Calculated properties

Calculations on C for Ge in the film (site 17, with 5 Ti, 1 Ge and 3 Si as neighbours) at a contact of amorphous Ti0.50(Si,Ge)0.50 on Si0.5Ge0.5, wide sample 3 with a tunnelling model on r²SCAN (VASP, relaxed, force limit: 0.01) yield a log10 of the specific contact resistivity in Ω·cm² of -9.01. With PET-MAD (a learned potential), we obtain for oxygen on a monolayer of Al on Os on Al(111) an O adsorption energy at 1/4 ML coverage of -5.56 eV, a differential O chemisorption energy (1/4 → 1/2 ML) of -5.62 eV, an adsorption energy of oxygen on increasing the coverage from 1/2 to 1 ML of -6.36 eV and an O–surface stretching frequency at 1/4 ML of 395 cm^-1. With LDA (CP2K, unrelaxed, basis: double-ζ polarised), we obtain for a (10-13) GB in Ru with C inserted in interstice 1 an area-specific resistance of 0.3476 fΩ m². With PET-MAD (a learned potential, unrelaxed), we obtain for the Se-for-Si substitution at plane 4, site 4 (4-fold coordinated by Si) in a-Ti0.50Si0.50-on-Si contact sample 14 a segregation energy relative to the bulk of -0.129 eV. Calculations on a Σ7 twist (111) grain boundary in Cu, second form, with S in hole 3 and its tight atom taken out with PET-MAD (a learned potential) yield a segregation energy normalised per defect of -0.502 eV, a grain boundary energy (GBE) of 0.732 J m⁻² and a GB excess volume of 0.681 angstrom. With r²SCAN (VASP, unrelaxed, spin orbit: False), we obtain for substitutional In on Si site 1 of plane 1, with 4 Si nearest neighbors, in wide sample 7 of an amorphous Ti0.50Si0.50 contact to Si a segregation energy relative to the bulk of -1.06 eV and a change in electron Schottky barrier height of 0.0677 eV. Calculations on the +1.6%-strained Rh(1 ML)/Os(0001) surface with adsorbed oxygen with the mean of r²SCAN and BEEF-vdW yield an O adsorption energy at 1/4 ML coverage of -1.86 eV, a differential O chemisorption energy (1/4 → 1/2 ML) of -1.38 eV, an adsorption energy of oxygen on increasing the coverage from 1/2 to 1 ML of -1.02 eV, a ΔWF at 1/4 ML coverage of 0.92 eV, an O–surface stretching frequency at 1/4 ML of 498 cm^-1 and a surface–subsurface layer swap energy with adsorbed O of 0.13 eV atom⁻¹. Calculations on the Ga-for-Si substitution at plane 3, site 1 (4-fold coordinated by Si) in a-Ti0.50Si0.50-on-Si contact sample 26 with a tunnelling model on r²SCAN (our DFT code, on VASP's structure) yield a log10 of the specific contact resistivity in Ω·cm² of -8.86. Calculations on a Σ9(221) grain boundary in Cu with LDA (VASP, on a learned potential's structure) yield a grain boundary energy (GBE) of 0.953 J m⁻². With a tunnelling model on HSE06 + spin-orbit coupling, we obtain for Ga for Si in plane 4 (site 1, with 2 Ge and 2 Si as neighbours) at a contact of amorphous Ti0.50(Si,Ge)0.50 on Si0.5Ge0.5, sample 1 a log10 of the specific contact resistivity in Ω·cm² of -9.31. Calculations on hydrogen migration via the Si¹⁺-O-Si⁴⁺ route in Si(110)/SiO2 interface model D (across path 16, ∠Si-O-Si = 140°) with DFT-HSE06 yield a formation energy referenced to the atom in crystalline Si of -0.0925 eV, a total-energy change for the migration step of 0.226 eV and a diffusion barrier of 1.00 eV. With PET-MAD (a learned potential), we obtain for germanium migrating across the O–Si(IV)–O unit around site 27 (123° and 166° Si–O–Si bridges) in SiO2 glass with a single oxygen vacancy and an applied strain of +4.0% a formation energy referenced to the atom in crystalline Si of 0.765 eV and a total-energy change for the migration step of 0.876 eV. With LDA (CP2K, on a learned potential's structure), we obtain for a Σ17(530) boundary in Cu with C inserted in cavity 2 and O substituted for the small-volume Cu atom an area-specific resistance of 0.7067 fΩ m². With r²SCAN (our DFT code, unrelaxed), we obtain for S substituting for Si in atomic layer 1 of the interface between amorphous Ti0.33Si0.67 and Si (site 1, coordinated by 2 Ti and 3 Si, sample 1) a segregation energy relative to the bulk of -1.08 eV and a change in electron Schottky barrier height of -0.254 eV. Calculations on the C-doped Mo Σ5(310) GB (interstitial site 3) with r²SCAN (our DFT code, relaxing) yield a segregation energy normalised per defect of -2.44 eV, a GB excess volume of 0.421 angstrom and an area-specific resistance of 1.729 fΩ m². With PET-MAD (a learned potential), we obtain for O hopping along CH2(for O)-Si⁴⁺-O at a Si(001)/SiO2 interface, model B (around 15: Si-O-Si 143° and 135°) at -1.5% strain with charge +1 a total-energy change for the migration step of 4.28 eV and a diffusion barrier of 4.28 eV. With r²SCAN (VASP, on a learned potential's structure), we obtain for N hopping along O-Si⁴⁺-O in amorphous SiO2, model A (around 2: Si-O-Si 119° and 171°) a total-energy change for the migration step of -0.0465 eV and a diffusion barrier of 2.49 eV. Calculations on oxygen on the (110) face of molybdenum subjected to +2% strain with HSE06 (our DFT code) yield an O adsorption energy at 1/4 ML coverage of -4.16 eV, a differential O chemisorption energy (1/4 → 1/2 ML) of -4.07 eV, an adsorption energy of oxygen on increasing the coverage from 1/2 to 1 ML of -3.37 eV and a ΔWF at 1/4 ML coverage of 0.07 eV. Calculations on the Cu Σ5(210) GB with interstitial C (site 1) in a 3× supercell with r²SCAN (CP2K, on a learned potential's structure) yield an area-specific resistance of 0.3574 fΩ m². Calculations on Si hopping along Si⁰-Pt(for Si³⁺)-O at a Si(110)/SiO2 interface, model G (entry 7: Si-Si 2.42 Å, Si-O-Si 128°) at +4.0% strain with PET-MAD (a learned potential) yield a formation energy referenced to the atom in crystalline Si of -5.03 eV and a total-energy change for the migration step of -0.845 eV. With ωB97M-V (PySCF), we obtain for the H2(H3C)Si-OSi(OH)3 molecule a BDE(Si–O) of 5.840 eV and a ΔE_rxn with atomic F of -0.789 eV. With PET-MAD (a learned potential), we obtain for a (10-14) GB in Ru modeled in a 2-fold cell with its tight site left vacant a segregation energy normalised per defect of -1.28 eV, a grain boundary energy (GBE) of 1.82 J m⁻² and a GB excess volume of 0.282 angstrom. Calculations on a (20-23) grain boundary in Ru with O at interstitial sites 1 and 3 with r²SCAN (VASP, on a learned potential's structure, coarse mesh) yield a segregation energy normalised per defect of -1.55 eV. Calculations on the -3%-strained Ni(1 ML)/Os(0001) surface with adsorbed oxygen with r²SCAN (VASP, four layers) (remark: may be unconverged) yield a ΔWF at 1/4 ML coverage of 0.79 eV. With r²SCAN (VASP, relaxed), we obtain for the C dopant in a void of the amorphous Ti0.50Si0.50 contact layer on Si (sample 8, site 2, no neighboring atoms) a segregation energy relative to the bulk of -0.0511 eV, a change in electron Schottky barrier height of -0.0808 eV and a change in volume relative to the undoped structure of -1.22 Å³. With OrbMol (a learned potential, on PBE0 structures), we obtain for H3C-SiH3 bond activation by insertion of SiHCl a barrier to insertion of 70.20 kJ/mol, a reaction energy ΔE of -182.27 kJ/mol and a singlet–triplet gap of the inserting species of 157.89 kJ/mol. With PET-MAD (a learned potential), we obtain for O hopping along Si²⁺-O-Si⁴⁺ at a Si(001)/SiO2 interface, model B (across 30: Si-O-Si 160°) a total-energy change for the migration step of 0.000122 eV and a diffusion barrier of 0.46 eV. Calculations on oxygen on Pd(111) at +4% strain with HSE06 (VASP, free layers: 2, layers: 4) yield an O adsorption energy at 1/4 ML coverage of -1.41 eV, a differential O chemisorption energy (1/4 → 1/2 ML) of -0.797 eV and a ΔWF at 1/4 ML coverage of 0.72 eV. Calculations on a Σ3(111) grain boundary in Cu with H at interstitial site 1 with r²SCAN (CP2K, on a learned potential's structure) yield an area-specific resistance of 0.1835 fΩ m². With the mean of r²SCAN and BEEF-vdW, we obtain for oxygen on Sc(0001) at -4% strain an O adsorption energy at 1/4 ML coverage of -6.26 eV, a ΔWF at 1/4 ML coverage of 0.02 eV, an O–surface stretching frequency at 1/4 ML of 343 cm^-1 and a surface–subsurface layer swap energy with adsorbed O of 0.00 eV atom⁻¹. With DFT-HSE06, we obtain for Al hopping along Si⁰-Si²⁺-O at a Si(001)/SiO2 interface, model A (entry 54: Si-Si 2.40 Å, Si-O-Si 148°) a formation energy referenced to the atom in crystalline Si of 2.77 eV and a total-energy change for the migration step of -1.62 eV. With r²SCAN (CP2K, on a learned potential's structure), we obtain for the B-doped Cu Σ3(111) GB (substitution at the open site) an area-specific resistance of 0.5002 fΩ m².